{"compound": "B2 MnPd", "space_group": "Pm-3m", "system": "(110) surface, 4.3 Å film", "method": "SevenNet-0 (machine-learned potential)", "remark": "not the ground state", "surface energy per unit area [J/m^2]": 1.2}
{"compound": "Ga₃Pt₂", "space_group": "P3̄m1", "system": "(0001) facet, 15.6 Å film", "method": "MACE-MPA-0 (machine-learned potential)", "surface energy per unit area [J/m^2]": 0.9}
{"compound": "ordered Mg₀.₈Zn₀.₂O", "space_group": "C2/m", "system": "(100) facet, 12.9 Å film", "method": "LDA", "remark": "doubtful: it includes the strain energy of another functional's geometry", "surface energy per unit area [J/m^2]": 3.4}
{"compound": "α-MoSi₂", "system": "(001) facet, 3.9 Å film", "method": "PET-OMat-S (machine-learned potential)", "surface energy per unit area [J/m^2]": 2.2}
{"compound": "ordered In₀.₅Al₀.₅YN₂", "space_group": "P3m1", "system": "(112̄0) facet, 3.6 Å film", "method": "GGA-PBEsol", "surface energy per unit area [J/m^2]": 1.1}
{"compound": "ordered PbSe₀.₅S₀.₅", "space_group": "P4/mmm", "system": "(110) facet, 9.2 Å film", "method": "LDA", "remark": "doubtful: it includes the strain energy of another functional's geometry", "surface energy per unit area [J/m^2]": 0.4}
{"compound": "K4PtNiH4", "space_group": "P4/mmm", "system": "(110) surface, 5.7 Å film", "method": "PET-OMat-S+D3(BJ) (machine-learned potential)", "surface energy per unit area [J/m^2]": 0.3}
{"compound": "InLu₂Pd₂", "space_group": "P4/mbm", "system": "(100) facet, 3.8 Å film", "method": "GGA-PBEsol", "surface energy per unit area [J/m^2]": 1.5}
{"compound": "body-centered cubic Au", "system": "(001) facet, 8.3 Å film", "method": "PW91", "remark": "doubtful: it includes the strain energy of another functional's geometry", "surface energy per unit area [J/m^2]": 1.0, "experiment": "Au (Fm-3m): mean surface energy = 1.35 J/m² (solid-vapor)"}
{"compound": "In4GaBi5", "space_group": "I-4m2", "system": "(100) surface, 7.2 Å film", "method": "PET-OMat-S (machine-learned potential)", "surface energy per unit area [J/m^2]": 0.3}
{"compound": "wurtzite CdTe", "system": "(101̄0) facet, 4.0 Å film", "method": "GGA-PBE", "surface energy per unit area [J/m^2]": 0.2}
{"compound": "Hg₂K", "space_group": "Imma", "system": "(110) facet, 4.3 Å film", "method": "GGA-PBEsol", "surface energy per unit area [J/m^2]": 0.3}
{"compound": "tetragonal scheelite BiO₄V", "space_group": "I4₁/a", "system": "(001) facet, 11.6 Å film", "method": "r²SCAN", "surface energy per unit area [J/m^2]": 0.5}
{"compound": "GeHfO₄", "space_group": "Cmmm", "system": "(100) facet, 6.5 Å film", "method": "GGA-PBEsol", "remark": "doubtful: it includes the strain energy of another functional's geometry", "surface energy per unit area [J/m^2]": 0.8}
{"compound": "rock salt InN", "space_group": "Fm3̄m", "system": "(110) facet, 9.8 Å film", "method": "LDA", "remark": "doubtful: it includes the strain energy of another functional's geometry", "surface energy per unit area [J/m^2]": 1.8}
{"compound": "AlAsIn₂P₂", "space_group": "P3m1", "system": "(112̄0) facet, 4.2 Å film", "method": "PBEsol+D3", "remark": "doubtful: it includes the strain energy of another functional's geometry", "surface energy per unit area [J/m^2]": 0.7}
{"compound": "α-Al₂O₃", "space_group": "R3̄c", "system": "(0001) facet, 6.5 Å film", "method": "r²SCAN", "remark": "doubtful: it includes the strain energy of another functional's geometry", "surface energy per unit area [J/m^2]": 1.8, "experiment": "Al2O3 (R-3c): mean surface energy = 1 J/m² (from equilibrium with liquid nickel, sessile drop)"}
{"compound": "ordered TaW₁.₅Mo₀.₅", "space_group": "Cmm2", "system": "(010) facet, 6.8 Å film", "method": "optB88-vdW", "remark": "doubtful: it includes the strain energy of another functional's geometry", "surface energy per unit area [J/m^2]": 3.1}
{"compound": "ordered CuIn₀.₅Ga₀.₅O₂", "space_group": "P3̄m1", "system": "(101̄0) facet, 13.6 Å film", "method": "revPBE+D3(BJ)", "remark": "doubtful: it includes the strain energy of another functional's geometry", "surface energy per unit area [J/m^2]": 1.1}
{"compound": "ordered Mg₀.₅Hg₀.₂₅Zn₀.₂₅Te", "space_group": "R3m", "system": "(112̄0) facet, 4.6 Å film", "method": "PET-MAD-S 1.6 (machine-learned potential)", "surface energy per unit area [J/m^2]": 0.3}
{"compound": "hcp Cu", "system": "(0001) facet, 6.2 Å film", "method": "GGA-PBE", "remark": "doubtful: it includes the strain energy of another functional's geometry", "surface energy per unit area [J/m^2]": 1.3, "experiment": "Cu (Fm-3m): mean surface energy = 1.65 J/m²"}
{"compound": "Re₂TaTi", "space_group": "Fm3̄m", "system": "(110) facet, 8.9 Å film", "method": "r²SCAN", "remark": "doubtful: it includes the strain energy of another functional's geometry", "surface energy per unit area [J/m^2]": 3.3}
{"compound": "W2Mo", "space_group": "Cmmm", "system": "(010) surface, 19.1 Å film", "method": "GGA-PBE", "surface energy per unit area [J/m^2]": 3.7}
{"compound": "Bi₂Ni₃Sn₂", "space_group": "C2/m", "system": "(110) facet, 11.6 Å film", "method": "LDA", "remark": "doubtful: it includes the strain energy of another functional's geometry", "surface energy per unit area [J/m^2]": 1.2}